formula & space group & system & functional & remark & result \\
\hline
B2 MgPd & - & DFT-r2SCAN optimised crystal structure & r²SCAN with spin–orbit coupling & the lattice has imaginary phonons at 295 K in one or more functionals & G/A (ballistic) across (001) 0.859 ×10¹⁵ S/m²; G/A (ballistic) across (110) 0.904 ×10¹⁵ S/m²; G/A (ballistic) across (111) 0.981 ×10¹⁵ S/m² \\
BaCu2P4 (barium copper phosphide) & Fddd & structure optimized with r2SCAN, axes chosen so that c > b > a & r²SCAN & - & G/A (ballistic) across (111) 0.0759 ×10¹⁵ S/m² \\